Simulation summary

Cr23C6 in Fm-3m; DFT (r2SCAN); ω$_p$ 0.94 eV; √⟨v_F²⟩ 0.85 ×10⁵ m/s; ρλ 51.9 ×10⁻¹⁶ Ω m²; spin polarization P of the electric current 22 %
La5PdIn2 in Pbam; DFT (r2SCAN); ω$_p$ 1.90 eV; √⟨v_F²⟩ 2.16 ×10⁵ m/s; ρλ 32.0 ×10⁻¹⁶ Ω m²; ω$_p$,min 1.82 eV; Drude plasma energy (maximum over directions) 1.99 eV; best-axis ρλ 30.7 ×10⁻¹⁶ Ω m²
rubidium yttrium protactinium selenide (Rb$_2$YPaSe$_4$) in P2/m; r2SCAN+rVV10; ω$_p$ 0.71 eV; √⟨v_F²⟩ 1.14 ×10⁵ m/s; ρλ 160 ×10⁻¹⁶ Ω m²; ω$_p$,min 0.62 eV; Drude plasma energy (maximum over directions) 0.78 eV; best-axis ρλ 130 ×10⁻¹⁶ Ω m²
FeSiP6 in C2/m; DFT (r2SCAN); ω$_p$ 0.60 eV; √⟨v_F²⟩ 3.02 ×10⁵ m/s; ρλ 433 ×10⁻¹⁶ Ω m²; ω$_p$,min 0.50 eV; Drude plasma energy (maximum over directions) 0.69 eV; best-axis ρλ 343 ×10⁻¹⁶ Ω m²
TaNiAs2 in P-3m1; DFT (r2SCAN); ω$_p$ 5.15 eV; √⟨v_F²⟩ 5.72 ×10⁵ m/s; ρλ 11.1 ×10⁻¹⁶ Ω m²; ω$_p$,min 4.84 eV; Drude plasma energy (maximum over directions) 5.74 eV; best-axis ρλ 9.30 ×10⁻¹⁶ Ω m²
sodium strontium lanthanum fluoride (Na$_2$SrLaF$_8$) in I$\bar{4}$m2; DFT (r2SCAN); ω$_p$ 1.12 eV; √⟨v_F²⟩ 0.99 ×10⁵ m/s; ρλ 42.0 ×10⁻¹⁶ Ω m²; ω$_p$,min 0.41 eV; Drude plasma energy (maximum over directions) 1.34 eV; best-axis ρλ 29.9 ×10⁻¹⁶ Ω m²
La$_6$GeSb$_2$Te$_3$ in C2/m; r2SCAN+rVV10; ω$_p$ 3.25 eV; √⟨v_F²⟩ 6.21 ×10⁵ m/s; ρλ 29.5 ×10⁻¹⁶ Ω m²; ω$_p$,min 3.17 eV; Drude plasma energy (maximum over directions) 3.37 eV; best-axis ρλ 27.7 ×10⁻¹⁶ Ω m²
Pd-Pt-In compound Pd$_5$Pt$_2$In$_2$ in C2/m; DFT (r2SCAN); ω$_p$ 5.32 eV; √⟨v_F²⟩ 6.15 ×10⁵ m/s; ρλ 11.3 ×10⁻¹⁶ Ω m²; ω$_p$,min 4.49 eV; Drude plasma energy (maximum over directions) 5.76 eV; best-axis ρλ 9.85 ×10⁻¹⁶ Ω m²
Ti-Mo-Pd compound Ti$_4$Mo$_3$Pd in Pmmm; DFT (r2SCAN); ω$_p$ 5.36 eV; √⟨v_F²⟩ 4.09 ×10⁵ m/s; ρλ 7.53 ×10⁻¹⁶ Ω m²; ω$_p$,min 4.15 eV; Drude plasma energy (maximum over directions) 6.49 eV; best-axis ρλ 5.45 ×10⁻¹⁶ Ω m²
Sc6Ga2CO in Fm-3m; DFT (r2SCAN); ω$_p$ 3.07 eV; √⟨v_F²⟩ 3.75 ×10⁵ m/s; ρλ 19.7 ×10⁻¹⁶ Ω m²
Sr-La-Cd compound Sr$_3$LaCd$_4$ in P4/mmm; DFT (r2SCAN); ω$_p$ 3.57 eV; √⟨v_F²⟩ 4.69 ×10⁵ m/s; ρλ 19.7 ×10⁻¹⁶ Ω m²; ω$_p$,min 2.68 eV; Drude plasma energy (maximum over directions) 3.94 eV; best-axis ρλ 16.8 ×10⁻¹⁶ Ω m²
Eu5Nb4O15 in P-3m1; DFT (r2SCAN); ω$_p$ 0.60 eV; √⟨v_F²⟩ 0.80 ×10⁵ m/s; ρλ 181 ×10⁻¹⁶ Ω m²; ω$_p$,min 0.28 eV; Drude plasma energy (maximum over directions) 0.71 eV; best-axis ρλ 132 ×10⁻¹⁶ Ω m²
Ca-Zr-Zn compound Ca$_3$ZrZn$_4$ in P4/mmm; DFT (r2SCAN); ω$_p$ 4.06 eV; √⟨v_F²⟩ 5.10 ×10⁵ m/s; ρλ 16.5 ×10⁻¹⁶ Ω m²; ω$_p$,min 2.32 eV; Drude plasma energy (maximum over directions) 4.69 eV; best-axis ρλ 13.0 ×10⁻¹⁶ Ω m²
Pd-Cu-Sn compound Pd$_2$CuSn in Fm$\bar{3}$m; DFT (r2SCAN); ω$_p$ 7.76 eV; √⟨v_F²⟩ 9.89 ×10⁵ m/s; ρλ 8.08 ×10⁻¹⁶ Ω m²
ordered V$_2$W$_{2.5}$Mo$_{0.5}$ in C2/m; DFT (r2SCAN); ω$_p$ 5.95 eV; √⟨v_F²⟩ 5.80 ×10⁵ m/s; ρλ 8.78 ×10⁻¹⁶ Ω m²; ω$_p$,min 5.60 eV; Drude plasma energy (maximum over directions) 6.29 eV; best-axis ρλ 7.95 ×10⁻¹⁶ Ω m²
lanthanum yttrium germanide (LaYGe$_2$) in Amm2; DFT (r2SCAN); ω$_p$ 3.19 eV; √⟨v_F²⟩ 4.24 ×10⁵ m/s; ρλ 21.5 ×10⁻¹⁶ Ω m²; ω$_p$,min 1.89 eV; Drude plasma energy (maximum over directions) 4.53 eV; best-axis ρλ 10.6 ×10⁻¹⁶ Ω m²
yttrium silver silicide (Y$_3$Ag$_2$Si$_4$) in C2/m; DFT (r2SCAN); ω$_p$ 3.29 eV; √⟨v_F²⟩ 4.91 ×10⁵ m/s; ρλ 24.6 ×10⁻¹⁶ Ω m²; ω$_p$,min 2.66 eV; Drude plasma energy (maximum over directions) 3.60 eV; best-axis ρλ 21.3 ×10⁻¹⁶ Ω m²
L21 ScCo$_2$Sn; DFT (r2SCAN); ω$_p$ 3.78 eV; √⟨v_F²⟩ 5.66 ×10⁵ m/s; ρλ 20.0 ×10⁻¹⁶ Ω m²
actinium ruthenium boride (AcRu$_2$B$_2$) in Fddd; DFT (r2SCAN); ω$_p$ 2.61 eV; √⟨v_F²⟩ 3.09 ×10⁵ m/s; ρλ 25.4 ×10⁻¹⁶ Ω m²; ω$_p$,min 2.13 eV; Drude plasma energy (maximum over directions) 2.94 eV; best-axis ρλ 20.4 ×10⁻¹⁶ Ω m²
Ca2Ni4AlSi3 in P-4m2; DFT (r2SCAN); ω$_p$ 4.61 eV; √⟨v_F²⟩ 4.55 ×10⁵ m/s; ρλ 10.9 ×10⁻¹⁶ Ω m²; ω$_p$,min 3.78 eV; Drude plasma energy (maximum over directions) 4.97 eV; best-axis ρλ 9.07 ×10⁻¹⁶ Ω m²
Ca-Cu-Zn-Al compound Ca$_2$Cu$_4$Zn$_3$Al in P$\bar{4}$m2; DFT (r2SCAN); ω$_p$ 5.84 eV; √⟨v_F²⟩ 6.67 ×10⁵ m/s; ρλ 10.5 ×10⁻¹⁶ Ω m²; ω$_p$,min 4.83 eV; Drude plasma energy (maximum over directions) 6.29 eV; best-axis ρλ 8.95 ×10⁻¹⁶ Ω m²
lithium calcium tin nitride (LiCaSnN) in I4mm; DFT (r2SCAN); ω$_p$ 4.93 eV; √⟨v_F²⟩ 8.48 ×10⁵ m/s; ρλ 18.5 ×10⁻¹⁶ Ω m²; ω$_p$,min 2.12 eV; Drude plasma energy (maximum over directions) 5.85 eV; best-axis ρλ 13.5 ×10⁻¹⁶ Ω m²
B2 RhAl in Pm-3m; DFT (r2SCAN); ω$_p$ 5.06 eV; √⟨v_F²⟩ 7.73 ×10⁵ m/s; ρλ 17.3 ×10⁻¹⁶ Ω m²
B1 thorium monocarbide; DFT (r2SCAN); ω$_p$ 3.40 eV; √⟨v_F²⟩ 4.71 ×10⁵ m/s; ρλ 20.5 ×10⁻¹⁶ Ω m²